{"formula": "alpha-aluminium oxide", "case": "cobalt interstitial defect, charge +2, spin 3/2, about Ci symmetry, nucleus: O with 4 Al at 1.90 to 2.08 Å and 1 Co at 1.99 Å, 1.99 Å from the atom with the most spin, mean of 4 alike", "xc": "r²SCAN on HSE06 geometries", "electric quadrupole interaction constant eQV_zz/h of O-17 [MHz]": 1.82, "net spin within the atom's Voronoi cell [electrons]": 0.073}